First-principles data

Y<sub>3</sub>Mg<sub>7</sub>Ir<sub>4</sub> [C2/m, No. 12] was studied in r²SCAN, where its reflectance (450 nm) equals 56 %, its reflectance (550 nm) equals 59 %, its reflectance (633 nm) equals 60 % and its reflectance (650 nm) equals 61 %.
TiPdAs [P-62m, No. 189] was studied in r²SCAN, where its states at the Fermi level per eV per atom of its element (Ti 3d) equals 0.31, its states at the Fermi level per eV per atom of its element (Pd 4d) equals 0.031, its states at the Fermi level per eV per atom of its element (As 4s) equals 0.003 and its states at the Fermi level per eV per atom of its element (As 4p) equals 0.018.
Within r²SCAN, Ba3Ga2Ge4O14 [P321] is found to have a mean Bader charge (Ba) of 1.64 e, a mean Bader charge (Ga) of 1.89 e, a mean Bader charge (Ge) of 2.50 e and a mean Bader charge (O) of -1.34 e.
Within r²SCAN shifted to the HSE06 gap, CdZnSi2P4 [I-4] is found to have a refractive index at 589 nm (across c) of 3.35 and a refractive index at 589 nm (along c) of 3.36.
Within r²SCAN, VPt<sub>4</sub> [I4/m, No. 87] is found to have a nearest neighbours (Pt–Pt) of 2.72 Å and a nearest neighbours (V–Pt) of 2.74 Å.
In<sub>2</sub>GaCl<sub>3</sub> [P-1, No. 2] was studied in r²SCAN+rVV10, where its electrons per atom (filled shells, Cl 3p) equals 5.4 and its band centre from the valence band top (filled shells, Cl 3p) equals -3.98 eV.
Y<sub>3</sub>Pd<sub>4</sub>Sn<sub>4</sub> [Immm, No. 71] was studied in r²SCAN, where its states at Fermi level with spin-orbit coupling equals 0.62 per eV per atom.
Rb<sub>3</sub>Ac<sub>3</sub>ThSe<sub>8</sub> [R-3m, No. 166] was studied in r²SCAN+rVV10, where its mean Bader basin volume (Rb) equals 29.8 Å³, its mean Bader basin volume (Ac) equals 26.4 Å³, its mean Bader basin volume (Th) equals 22.4 Å³ and its mean Bader basin volume (Se) equals 43.1 Å³.
Within r²SCAN, Na<sub>4</sub>UO<sub>5</sub> [I4/m, No. 87] is found to have a shear modulus of 39.9 GPa, a Young's modulus of 97.3 GPa, a Poisson ratio of 0.22, a density of 5.24 g/cm³, a hydrostatic bulk modulus of 52.3 GPa and a universal anisotropy index of 0.93.
Within r²SCAN, Ag4ZnAl3 [I4/mmm] is found to have a mean Bader charge (Ag) of -0.64 e, a mean Bader charge (Zn) of 0.08 e and a mean Bader charge (Al) of 0.82 e.
Within HSE, Sr<sub>2</sub>GaSbS<sub>5</sub> [Cmc2<sub>1</sub>, No. 36] is found to have a theoretical band gap of 2.06 eV.
Within r²SCAN+rVV10, C<sub>22</sub>H<sub>36</sub>MnN<sub>6</sub>O<sub>12</sub> [P-1, No. 2] is found to have a nearest neighbours (H–O) of 0.97 Å, a nearest neighbours (N–H) of 1.05 Å, a nearest neighbours (H–C) of 1.09 Å, a nearest neighbours (C–O) of 1.24 Å, a nearest neighbours (N–C) of 1.33 Å and a nearest neighbours (N–Mn) of 2.17 Å.
Within r²SCAN, Ca<sub>6</sub>MgZn<sub>5</sub> [Cmmm, No. 65] is found to have a mean Bader basin volume (Ca) of 15.9 Å³, a mean Bader basin volume (Mg) of 29.1 Å³ and a mean Bader basin volume (Zn) of 36.1 Å³.
CuZrTe<sub>2</sub> [P2<sub>1</sub>/m, No. 11] was studied in r²SCAN+rVV10, where its states at the Fermi level equals 0.35 per eV per atom.
FePd6Pt [P4/mmm] was studied in r²SCAN, where its nearest neighbours (Pd–Pd) equals 2.71 Å, its nearest neighbours (Fe–Pd) equals 2.72 Å and its nearest neighbours (Pd–Pt) equals 2.76 Å.
Within r²SCAN, CoSn<sub>4</sub> [Ccce, No. 68] is found to have a nearest neighbours (Co–Sn) of 2.67 Å.